a-SiO2 slab with 4.1 surface OH per nm², reaction O-H* + HfCl4 → O-HfCl3* + HCl at a full inhibitor layer of butyltrihydroxysilane (bound by Si(nBu)(OH)3 + H* → SiC4H11O2* + H2O; 2.8 per nm²), less one molecule per cell,, 1.45 nm² cell, gas at 10 Pa
functional: transition-state theory on rev-vdW-DF2//r2SCAN+rVV10
remark: not checked against measurements; one patch of a glass that a learned potential made; the slab has a lower form; the top may be a constrained point on the way into the layer; with estimated vibrations
log10 of net reaction events per site per second at 150 °C, disregarding competing reactions: 4.2
log10 of net reaction events per site per second at 250 °C, disregarding competing reactions: 4.1
log10 of net reaction events per site per second at 350 °C, disregarding competing reactions: 4.1

bare Ru(0001), reaction Hf(NMe2)4 → C8H23HfN4* + H* (by C-H scission; Hf(NMe2)4 = tetrakis(dimethylamido)hafnium) at a full inhibitor layer of N,N-dimethylaniline (bound by PhNMe2 → C8H10N* + ½ H2; 1.9 per nm²), less one molecule per cell,, 1.57 nm² cell, gas at 10 Pa
functional: transition-state theory on rev-vdW-DF2//r2SCAN+rVV10
remark: not checked against measurements; assumes that the H is carried off; with estimated vibrations
log10 of net reaction events per site per second at 150 °C, disregarding competing reactions: 4.1
log10 of net reaction events per site per second at 250 °C, disregarding competing reactions: 4.1
log10 of net reaction events per site per second at 350 °C, disregarding competing reactions: 4.0

bare W(110), reaction Hf(NMe2)4 → C8H23HfN4* + H* (by C-H scission; Hf(NMe2)4 = tetrakis(dimethylamido)hafnium) at a full inhibitor layer of p-toluidine (bound by toluidine → C7H8N* + ½ H2; 2.0 per nm²), less one molecule per cell,, 1.48 nm² cell, gas at 10 Pa
functional: transition-state theory on optB88-vdW//r2SCAN+rVV10
remark: not checked against measurements; assumes that the H is carried off; with estimated vibrations
log10 of net reaction events per site per second at 150 °C, disregarding competing reactions: -0.2
log10 of net reaction events per site per second at 250 °C, disregarding competing reactions: -1.4
log10 of net reaction events per site per second at 350 °C, disregarding competing reactions: -2.3

amorphous Al2O3 with 7.2 OH per nm², reaction O-H* + MoCl5 → O-MoCl4* + HCl at a full inhibitor layer of benzotriazole (bound by benzotriazole + OH* → C6H4N3* + H2O; 3.6 per nm²), less one molecule per cell,, 1.11 nm² cell, gas at 10 Pa
functional: transition-state theory on r2SCAN+rVV10
remark: not checked against measurements; from a constrained structure, not a true saddle; one patch of a glass that a learned potential made; the slab has a lower form; the true top may be higher; with estimated vibrations
log10 of net reaction events per site per second at 250 °C, disregarding competing reactions: 1.1
log10 of net reaction events per site per second at 400 °C, disregarding competing reactions: 0.5
log10 of net reaction events per site per second at 550 °C, disregarding competing reactions: 0.0